Computed values

compound  space group  case  method  computed Eg (direct) [eV]
CO2  No. 136  at 0.5 GPa  LDA  7.497
CuNCO  Cmcm  -  rVV10  1.920